DFT results

Crystal  Symmetry  System  Method  Fe magnetic moment at the saddle point [μB]
Mo2 N1  I4<sub>1</sub>/amd, No. 141  diffusion of interstitial Fe  RPBE on r2SCAN geometries  0